HSE12s predicts that a copper dopant on a platinum site (Cu_{Pt}) in a sheet of PtPdTe3S (on 1 of 4 sublattice sites) has a D(E) averaged from about 0.4 eV below to about 0.4 eV above EF of 0.305 states/eV per atom. DFT-PBEsol gives tetragonal FeNiZn2 [P4/mmm] a D(E) averaged from about 0.4 eV below to about 0.4 eV above EF of 0.585 states/eV per atom, a spin polarisation near the Fermi level of -39.07 % and a largest local magnetic moment (spin contribution) of 2.356 μ_B. HSE12s predicts that V4TiNbGa4 [P4/m] has a D(E) averaged from about 0.4 eV below to about 0.4 eV above EF of 0.554 states/eV per atom and an E_mix (ref. V2NbGa2 and V2TiGa2, both P4/mbm) of -5.760 meV atom⁻¹. r²SCAN-L predicts that RuSn2 [I4/mcm] has a D(E) averaged from about 0.4 eV below to about 0.4 eV above EF of 0.640 states/eV per atom. DFT (LDA) predicts that a molybdenum dopant on a titanium site (Mo_{Ti}) in tetragonal LaTiAlGe2 [I-4m2] (on 1 of 5 sublattice sites) has a D(E) averaged from about 0.4 eV below to about 0.4 eV above EF of 0.785 states/eV per atom. hybrid DFT (HSE06) gives a neutral scandium-on-ruthenium antisite defect (Sc_{Ru}) (site 2 of 3) in orthorhombic Sc6Ru5Ge [Immm] (simulation box of 24 atoms) a D(E) averaged from about 0.4 eV below to about 0.4 eV above EF of 0.342 states/eV per atom. DFT (r2SCAN) predicts that a cadmium dopant on a magnesium site (Cd_{Mg}) in hexagonal Mg3Ir2CuIn3 [P-62m] (on 1 of 9 sublattice sites) has a D(E) averaged from about 0.4 eV below to about 0.4 eV above EF of 0.383 states/eV per atom. DFT (r2SCAN) predicts that V substituting for Ta in Sr2ZrTaO6 [P-1] (1 in 4) has a D(E) averaged from about 0.4 eV below to about 0.4 eV above EF of 0.146 states/eV per atom, a spin polarisation near the Fermi level of 2.63 %, a total magnetization of the cell of 2.719 μ_B and a largest local magnetic moment (spin contribution) of 2.052 μ_B.